| Formula | Space group | Method | Result |
|---|---|---|---|
| WB6O12 | R-3, no. 148 | r²SCAN | theoretical band gap 3.74 eV |
| V2WSe3S3 | P6_3cm, no. 185 | r²SCAN+rVV10 | bulk elastic modulus 46 GPa |
| BiInO2 | P63/mmc | r²SCAN+rVV10 | net magnetic moment μ 0.00 μB/atom |
| LiMgScWN4 | Pc, no. 7 | HSE | theoretical minimum direct energy gap 3.61 eV; theoretical band gap in the presence of spin-orbit coupling 3.22 eV |